shorted metal-ferroelectric-metal structure of Pca2_1 Hf0.5Zr0.5O2(001) with W(110) as top and bottom electrodes, 4 cation planes thick, ordered alloy, bcc W strained to fit the film, abrupt single-domain model, polarization counted from cubic fluorite, planes counted from the interface that the polarization points away from by r2SCAN+rVV10 (remark: not checked against measurements) -> out-of-plane polar cation-anion offset in cation plane 2 0.32 Å, out-of-plane polar cation-anion offset in cation plane 3 0.33 Å